Calculations on the (321) surface of Y3Sb5O12 (I-43m) with r2SCAN (remark: may be polar) yield a surface formation energy of 0.92 J/m2.
With r2SCAN, we obtain for the (123̄2) surface of BNi₄Si (P6̄) (nonmagnetic calculation) a surface formation energy of 2.26 J/m2.
With r2SCAN+U, we obtain for the (110) surface of GeNiO₃ (C2/c) a surface formation energy of 1.02 J/m2.
Calculations on the (213̄1) surface of TcTi₃Zr₅ (R3) with r2SCAN yield a surface formation energy of 1.88 J/m2.